formula & space group & method & result \\
\hline
Co3 Mn3 Sn2 & No. 38 & LDA & magnetic moment 1.2 μB/atom \\
Al1 Cu2 Ga1 S4 & No. 82 & GGA-PBEsol & formation energy -0.7 eV/atom \\
In2AlAs3 & Pm & GGA-PBEsol & calculated smallest direct gap 0.239 eV \\
Ag1 Br2 Cu1 & No. 156 & GGA-PBEsol & bulk modulus 43 GPa \\